First-principles data

The adsorbed product of the step TiCl2* → TiCl* + Cl* (earlier: TiCl4 dissociates at its bond to Cl, then the fragment gives Cl to the face) on bare W(110) surface (surface concentration Γ = 0.88 nm⁻²) was studied in r2SCAN on r2SCAN+rVV10 geometries (remark: the product may have lower forms), where its adsorbate-modified work function equals 4.08 eV.
The reaction SiH2Cl2 → SiH2Cl* + Cl* (dissociative adsorption) on bare Ta(110) (1.23 nm² cell) was studied in rev-vdW-DF2//r2SCAN+rVV10 (remark: not checked against measurements; other bonds change too), where its overall reaction energy, from the separated reactants to the product equals -5.63 eV.
An O atom (bonded to 1 In and 3 Zn; 3.29 Å from the defect) at an O vacancy holding one H (charge +1; as H on metal; the missing O was bonded to 4 In; nearest metals In at 2.1 Å, In at 2.2 Å, In at 2.4 Å, In at 2.7 Å and Zn at 3.0 Å) in a-InGaZnO (In:Ga:Zn = 2:1:3) was studied in r2SCAN (remark: not checked against measurements; a learned potential made the glass; without the cell's charged background, about 0.2 eV higher per unit of positive charge; with the core hole its sign may differ), where its initial-state ΔBE(O 1s) vs. the O mean in the defect-free film equals 0.09 eV and its O 1s BE shift (initial state only, same atom, defective minus pristine) equals 0.12 eV.
An O atom (bonded to 1 In, 1 Ga and 2 Zn; 3.32 Å from the defect) at interstitial H (charge -1; as a hydroxyl; nearest metals Ga at 2.3 Å, Ga at 2.5 Å, Ga at 2.6 Å, Zn at 2.6 Å and In at 2.6 Å) in a-InGaZnO (In:Ga:Zn = 2:1:2) was studied in r2SCAN (remark: such values missed their lab check; a learned potential made the glass; metals trap two of the electrons, and in HSE06 such forms are almost never as stable as charge +1; includes a lasting rearrangement of the glass), where its C_Q(¹⁷O) equals 2.34 MHz and its asymmetry η<sub>Q</sub> of the quadrupole coupling tensor equals 0.81.
Vacancy-assisted Cr migration in hexagonal AlCV<sub>2</sub> in #194 (substitutional on the Al site, paired with V_Al) was studied in r2SCAN (remark: not checked against measurements; activation energies built on it missed their lab check), where its in-plane migration barrier, (001) plane equals 1.02 eV and its energy of the highest solute–vacancy exchange transition state above the lowest-energy solute–vacancy pair equals 1.02 eV.
Within HSE06, a defect pair of a vacancy on the O sublattice and Si substituting for Ge in rutile GeO<sub>2</sub> in #136 (charge +1, spin 1/2, about C2v symmetry, nucleus: O with 3 Ge at 1.87 to 1.93 Å, 1.87 Å from the atom with the most spin) (remark: this charge is never the stable one) is found to have an isotropic part of the ¹⁷O hyperfine tensor of -163 MHz, an A<sub>dip</sub>(¹⁷O) (A∥ = A<sub>iso</sub> + 2A_dip) of -15.8 MHz, a ¹⁷O quadrupole coupling constant of 8.99 MHz, an asymmetry of the EFG tensor of 0.05, a site spin magnetisation (Voronoi-cell integration) of 0.106 electrons and an atomic s spin population ρ<sub>s</sub> (PAW sphere) of 0.018 electrons.
Within r2SCAN, an O atom (bonded to 1 In and 2 Ga; 3.98 Å from the defect) at interstitial H (charge +1; as a hydroxyl; nearest metals In at 2.6 Å, Ga at 2.6 Å, In at 2.7 Å, In at 2.8 Å and In at 3.5 Å) in amorphous indium gallium oxide with an atomic In:Ga ratio of 2:1 (remark: such values missed their lab check; a learned potential made the glass) is found to have a C_Q(¹⁷O) of 6.15 MHz and an asymmetry η<sub>Q</sub> of the quadrupole coupling tensor of 0.51.
The band of the skeletal bend at CH bonded to two C and N (mixed with the skeletal bend at N bonded to two C and Ru; rock of CH3 bonded to C; the 3rd highest in wavenumber of 3 such; one mode per cell) at the reacting site after the step SiH3(NiPr2) → SiH3* + NiPr2* on bare Ru(0001) (1.0 nm² cell) was studied in r2SCAN+rVV10 (remark: such values missed their lab check in r2SCAN+rVV10; the product may have lower forms), where its ν̃_harm equals 305 1/cm and its harmonic frequency with H replaced by D equals 266 1/cm.
the reaction Rh(CH3C(O)CHC(CH2)O)(cod)* → Rh(cod)* + CH3C(O)CHC(CH2)O* on Rh(100) (cod: 1,5-cyclooctadiene) was studied in harmonic transition-state theory on r2SCAN+rVV10//rev-vdW-DF2 (remark: the same calculation in rev-vdW-DF2 missed its lab check on barriers; a bond is so stretched that an adsorbate may be little more than its pieces; the saddle has no imaginary mode on a rigid slab; the barrier may be too low, as DFT didn't follow the whole path), where its log10 of the forward rate constant in s⁻¹ at 200 °C equals 8.3, its log10 of the forward rate constant in s⁻¹ at 300 °C equals 9.0 and its log10 of the forward rate constant in s⁻¹ at 400 °C equals 9.6.
Within RPBE ΔSCF on r2SCAN+rVV10 geometries, a surface Ir atom (bonded to 9 Ir, and to Cl and W of the adsorbate; 1.2 Å below the adsorbate-free surface's top heavy atom) beside reacted WOCl4 (split into Cl3OW (on Ir and O) and Cl (on Ir)) on Ir(111)-(2×2) with 0.25 ML of O in fcc sites (surface concentration Γ = 0.98 nm⁻²) (remark: its lab check passed, but had no case like this; other products may be lower) is found to have a BE(Ir 4f7/2) relative to the Fermi edge with single-line experimental calibration of 60.46 eV and an Ir 4f7/2 BE shift from the substrate signal of -0.35 eV.
gaseous BMe3(PMe3) (name: trimethyl(trimethylphosphine)boron) was studied in binary-encounter-Bethe (BEB) theory on Hartree-Fock orbitals with an ωB97M-V threshold (remark: this method missed its lab check), where its maximum of the total ionization cross section σ<sub>ion</sub>(E) for electron collisions equals 23.3 Å².
A Zn atom (bonded to 4 O; 3.12 Å from the defect) at an O vacancy with one H 3.0 Å away (charge -1; as H on metal; the missing O was bonded to 1 In and 2 Zn; the metals nearest to the vacant site are In at 1.5 Å, Zn at 1.7 Å, Zn at 2.6 Å, Ga at 3.1 Å and Zn at 3.1 Å) in a-InGaZnO (In:Ga:Zn = 1:1:4) was studied in LAK on r2SCAN geometries (remark: such values missed their lab check; a learned potential made the glass; metals trap two of the electrons, and in HSE06 such forms are almost never as stable as charge +1), where its QCC C_Q for Zn-67 equals 22.9 MHz.
Within PBE0-D3(BJ)/SMD//B3LYP-D4, the aqueous cleavage of the Si-O bond of Si(OSiH3)F2-OSiH3 (a cluster model of SiO2) by H3PO4 (6 further explicit waters, etchant at 1 mol/L, an alternative to the lowest path found, associative path) (remark: this method missed its lab check) is found to have a Δ‡G at 25 °C (greatest increase from the reactants or any preceding local minimum) of 68.7 kJ/mol.
Ga on Si's site next to Ga on Si's site in diamond cubic Si in Fd-3m (net spin 1 μB at charge -1 and 0 μB at charge -2) was studied in r2SCAN + one-dimensional multiphonon theory with HSE06 coupling (remark: the pair isn't bound at some charges; from an extrapolated curve; other routes probably dominate; such values missed their lab check badly, and real capture can be far faster), where its direct nonradiative multiphonon hole capture cross section at T = 300 K, initial charge state -2 equals 8.8e-19 cm².
The reaction O-H* + Si2Cl6 → O-Si(SiCl3)Cl2* + HCl (first ligand exchange; SiCl3 = trichlorosilyl) on dried amorphous SiO2, with strained, exposed Si and 1.4 free OH per nm² (1.45 nm² supercell) was studied in HSE06-D3(BJ)//r2SCAN+rVV10 with a CCSD(T) cluster correction (remark: not checked against measurements; includes a rearrangement after desorption; one patch of a glass that a learned potential made), where its volatile by-product desorption energy equals -0.31 eV.
Within ωB97X-D3(BJ), the abstraction reaction Si(CH<sub>3</sub>)<sub>4</sub> + H → Si(CH<sub>2</sub>)(CH<sub>3</sub>)<sub>3</sub> + H<sub>2</sub> in the gas phase is found to have a Δ<sub>r</sub>S(298 K, 1 bar) of 48.9 J/(mol K) and a zero-point energy difference (products minus reactants) of -9.9 kJ/mol.
A defect pair of Si substituting for B and Si substituting for B in cubic BN in #216 (charge 0, atom: Si with 4 N at 1.71 to 1.81 Å and 1 Si at 2.18 Å, part of the defect) was studied in HSE06 ΔSCF on r2SCAN geometries (remark: such values missed their lab check; the frozen core may make Si's shifts 10 to 20% too large), where its Si 2p BE shift referenced to the silicon-on-boron defect with charge +1 equals -2.41 eV.
Within HISS, N-decorated O vacancy near the interface of amorphous SiO<sub>2</sub> on amorphous InGaZnO<sub>4</sub> (1.3 Å from interface 1 on the amorphous InGaZnO<sub>4</sub> side) (remark: one site in one model; shallow levels aren't counted; the passivant doesn't stay bonded at the defect; includes a wider rearrangement of the stack; a more oxidized form may be more stable) is found to have a lowest-formation-energy charge state with the Fermi level at the valence band edge of amorphous InGaZnO<sub>4</sub> of 5 e.
Within optB88-vdW//rev-vdW-DF2, TiI₄ adsorbed on the C₂H₅-precovered Al-terminated Al₃Ti(110) surface (5.7 C₂H₅/nm²) (1.4 nm² cell) (remark: the same calculation in rev-vdW-DF2 missed its lab check on clean surfaces) is found to have an adsorbate binding energy (negative = attractive) of -0.69 eV.
adsorbed PF<sub>3</sub> on the Ni-terminated δ-phase Ni<sub>2</sub>Si(100) slab (lattice parameters b < a < c) with a preadsorbed SiCl coverage of 8.6 nm⁻² (surface cell area 1.05 nm²) was studied in rev-vdW-DF2 (remark: this method missed its lab check on clean surfaces; the layer rearranges into a lower form than its reference), where its adsorbate binding energy (negative = attractive) equals -0.15 eV.
Zr(C2H4)F3 adsorbed on Al-terminated D023-ZrAl3(110) was studied in rev-vdW-DF2, where its Bader net charge Q<sub>ads</sub> equals -2.41 e, its work function change upon adsorption at one adsorbate per 1.47 nm² equals -0.16 eV and its ω<sub>max</sub> of the adsorbate (harmonic) equals 2967 1/cm.
a 3-atom Nb cluster on the bare NiAl(110) surface (most stable cluster geometry obtained, surface reaction not included) was studied in r2SCAN+rVV10 (remark: this method missed its lab check), where its binding energy per atom relative to isolated adatoms (positive = bound) equals 0.92 eV, its energy required to detach a single atom from the cluster onto the bare surface as an isolated adatom equals 1.59 eV, its ΔE per atom relative to bulk metal equals 1.54 eV and its E<sub>b</sub>/n relative to isolated gas-phase atoms (positive = bound) equals 5.22 eV.
The ligand transfer F* + GeCl4 → Cl* + GeFCl3, which hands Cl to a top Zn atom (originally bonded to 5 F) on ZnF2(110) (1.65 nm² cell) was studied in r2SCAN+rVV10 (remark: not checked against measurements), where its relative energy of the most stable bound configuration found, referenced to the separated reactants equals -1.21 eV and its E(separated products) − E(most strongly bound state found) equals 1.00 eV.
An O atom (bonded to 2 In and 1 Ga at 1.86 to 2.19 Å) in amorphous indium gallium oxide with an atomic In:Ga ratio of 1:1 (pristine structure from quench run 5) was studied in LAK on r2SCAN geometries (remark: such values missed their lab check; a learned potential made the glass; the sign means little, as η is near 1), where its C_Q(¹⁷O) equals -3.75 MHz.